{"formula": "trigonal SnPt2S4Se2", "sg": "P3m1", "case": "uniaxial [1-100] strain of +3%", "xc": "rVV10", "energy relative to the unstrained cell [meV/atom]": 7.143, "uniaxial stress, positive in tension [GPa]": 3.604}
{"formula": "orthorhombic bismuth metasilicate", "sg": "Cmc2_1", "case": "uniaxial [100] strain of -1%", "xc": "PET-OMAD-S+D3(BJ) (machine-learned potential)", "energy relative to the unstrained cell [meV/atom]": 0.407, "uniaxial stress, positive in tension [GPa]": -0.966}
{"formula": "tiemannite (mercury selenide)", "case": "-3% biaxial strain in (111), no Poisson relaxation", "xc": "WC", "energy relative to the unstrained cell [meV/atom]": 20.52, "mean in-plane stress, positive in tension [GPa]": -3.935}
{"formula": "monoclinic Na2LaScSeS3", "sg": "Pm", "case": "(010)-plane biaxial strain: +1%", "xc": "r2SCAN+rVV10", "energy relative to the unstrained cell [meV/atom]": 1.395, "mean in-plane stress, positive in tension [GPa]": 0.946}
{"formula": "BiSbSeTe2", "sg": "P2/m", "case": "+0.75% uniaxial strain along [010]", "xc": "rVV10", "energy relative to the unstrained cell [meV/atom]": 0.290, "uniaxial stress, positive in tension [GPa]": 0.370}
{"formula": "β-cristobalite silica", "sg": "I-42d", "case": "+4.5% biaxial strain in (100), no Poisson relaxation", "xc": "OFR2", "energy relative to the unstrained cell [meV/atom]": 18.73, "mean in-plane stress, positive in tension [GPa]": 4.794}
{"formula": "cubic ZrRu2Si", "sg": "Fm-3m", "case": "uniaxial [001] strain of -1%", "xc": "DFT (PBEsol)", "energy relative to the unstrained cell [meV/atom]": 1.632, "uniaxial stress, positive in tension [GPa]": -3.601}
{"formula": "orthorhombic silicon disulfide", "sg": "Pna2_1", "case": "(001)-plane biaxial strain: +0.75%", "xc": "DFT (PBEsol)", "energy relative to the unstrained cell [meV/atom]": 0.483, "mean in-plane stress, positive in tension [GPa]": 0.472}
{"formula": "tetragonal HfZr2Ru3", "sg": "P4/mmm", "case": "uniaxial [001] strain of -3%", "xc": "MACE-MPA-0 (machine-learned potential)", "energy relative to the unstrained cell [meV/atom]": 14.54, "uniaxial stress, positive in tension [GPa]": -9.098}
{"formula": "zinc blende magnesium selenide", "sg": "F-43m", "case": "-2.25% biaxial strain in (110), no Poisson relaxation", "xc": "PET-MAD-S 1.6 (machine-learned potential)", "energy relative to the unstrained cell [meV/atom]": 9.461, "mean in-plane stress, positive in tension [GPa]": -2.623}
{"formula": "tetragonal platinum(II) sulfide", "sg": "P4_2/m", "case": "uniaxial [110] strain of -1.5%", "xc": "GFN1-xTB (tight binding)", "energy relative to the unstrained cell [meV/atom]": 0.653, "uniaxial stress, positive in tension [GPa]": -0.801}
{"formula": "MnP-type platinum monogermanide", "case": "(100)-plane biaxial strain: -0.75%", "xc": "SevenNet-0 (machine-learned potential)", "energy relative to the unstrained cell [meV/atom]": 0.500, "mean in-plane stress, positive in tension [GPa]": -0.649}
{"formula": "orthorhombic PNO", "sg": "I2_12_12_1", "case": "uniaxial [100] strain of +1.6%", "xc": "DFT (PBEsol)", "energy relative to the unstrained cell [meV/atom]": 0.911, "uniaxial stress, positive in tension [GPa]": 1.450}
{"formula": "orthorhombic Si3CSn2", "sg": "Imm2", "case": "(100)-plane biaxial strain: -1.5%", "xc": "PET-OMAD-S (machine-learned potential)", "energy relative to the unstrained cell [meV/atom]": 4.352, "mean in-plane stress, positive in tension [GPa]": -2.291}
{"formula": "monoclinic In3GaN2As2", "sg": "Cm", "case": "(010)-plane biaxial strain: -0.5%", "xc": "HSE06 hybrid DFT", "energy relative to the unstrained cell [meV/atom]": 0.534, "mean in-plane stress, positive in tension [GPa]": -0.909}
{"formula": "orthorhombic ordered Ga0.5Al0.5N", "sg": "Pmmn", "case": "(100)-plane biaxial strain: -1%", "xc": "r2SCAN meta-GGA", "energy relative to the unstrained cell [meV/atom]": 3.840, "mean in-plane stress, positive in tension [GPa]": -6.708}
{"formula": "cubic Ba2MnTeO6", "sg": "Fm-3m", "case": "+1.5% biaxial strain in (001), no Poisson relaxation", "xc": "MACE-MPA-0 (machine-learned potential)", "remark": "not the ground state", "energy relative to the unstrained cell [meV/atom]": 4.731, "mean in-plane stress, positive in tension [GPa]": 3.299}
{"formula": "rhombohedral InAlPSb", "sg": "R3m", "case": "uniaxially strained by +2.4% along [1-100], zero transverse strain", "xc": "MACE-MPA-0 (machine-learned potential)", "energy relative to the unstrained cell [meV/atom]": 4.302, "uniaxial stress, positive in tension [GPa]": 2.033}
{"formula": "AlB3N4", "sg": "Cm", "case": "+1.6% uniaxial strain along [100], other dimensions held", "xc": "rev-vdW-DF2", "energy relative to the unstrained cell [meV/atom]": 1.265, "uniaxial stress, positive in tension [GPa]": 2.994}
{"formula": "stannite-type CZTSe", "case": "(110)-plane biaxial strain: +2%", "xc": "r2SCAN meta-GGA", "energy relative to the unstrained cell [meV/atom]": 6.581, "mean in-plane stress, positive in tension [GPa]": 2.253}
{"formula": "tetragonal Zn2SnGeN4", "sg": "I-4", "case": "uniaxial [001] strain of -1%", "xc": "r2SCAN meta-GGA", "energy relative to the unstrained cell [meV/atom]": 0.505, "uniaxial stress, positive in tension [GPa]": -1.289}
{"formula": "2H-SiC", "sg": "P63mc", "case": "+1.5% biaxial strain in the (11-20) plane", "xc": "r2SCAN+rVV10", "energy relative to the unstrained cell [meV/atom]": 8.279, "mean in-plane stress, positive in tension [GPa]": 8.406}
{"formula": "BeO", "sg": "I4/m", "case": "+4.5% biaxial strain in the (001) plane", "xc": "Tersoff (force field)", "energy relative to the unstrained cell [meV/atom]": 38.26, "mean in-plane stress, positive in tension [GPa]": 13.50}
{"formula": "orthorhombic Sr2OIBr", "sg": "Ima2", "case": "(100)-plane biaxial strain: +1.5%", "xc": "DFT (PBEsol)", "energy relative to the unstrained cell [meV/atom]": 1.836, "mean in-plane stress, positive in tension [GPa]": 0.632}
{"formula": "tetragonal Ti4RuPd", "sg": "P4/mmm", "case": "(001)-plane biaxial strain: -3%", "xc": "HSE06 hybrid DFT", "energy relative to the unstrained cell [meV/atom]": 23.17, "mean in-plane stress, positive in tension [GPa]": -6.572}
{"formula": "FeSi-type RuSi", "sg": "P213", "case": "+3% uniaxial strain along [001]", "xc": "DFT (PBEsol)", "energy relative to the unstrained cell [meV/atom]": 6.491, "uniaxial stress, positive in tension [GPa]": 5.326}
{"formula": "half-Heusler ScAuSn", "sg": "F-43m", "case": "-3% uniaxial strain along [001]", "xc": "DFT (PBEsol)", "energy relative to the unstrained cell [meV/atom]": 6.644, "uniaxial stress, positive in tension [GPa]": -3.183}
{"formula": "Pb5SnS5Se", "sg": "P3m1", "case": "+3.6% biaxial strain in the (0001) plane, other dimensions held", "xc": "r2SCAN meta-GGA", "energy relative to the unstrained cell [meV/atom]": 23.77, "mean in-plane stress, positive in tension [GPa]": 3.635}
{"formula": "triclinic ordered Al0.75Ga0.25O", "sg": "P1", "case": "uniaxial [001] strain of +2.4%", "xc": "DFT (PBEsol)", "energy relative to the unstrained cell [meV/atom]": 3.315, "uniaxial stress, positive in tension [GPa]": 2.981}
{"formula": "tetragonal MgCdZn2S4", "sg": "P-42m", "case": "(001)-plane biaxial strain: -1%", "xc": "DFT (PBEsol)", "energy relative to the unstrained cell [meV/atom]": 0.936, "mean in-plane stress, positive in tension [GPa]": -0.711}
{"formula": "tetragonal RbMg4P2As", "sg": "P4/mmm", "case": "uniaxial [100] strain of +2.4%", "xc": "PET-OMat-S+D3(BJ) (machine-learned potential)", "energy relative to the unstrained cell [meV/atom]": 3.625, "uniaxial stress, positive in tension [GPa]": 2.006}
{"formula": "2H-WSe2", "sg": "P63/mmc", "case": "+1.2% shear strain between [11-20] and [1-100]", "xc": "rVV10", "energy relative to the unstrained cell [meV/atom]": 0.659, "shear stress [GPa]": 0.817}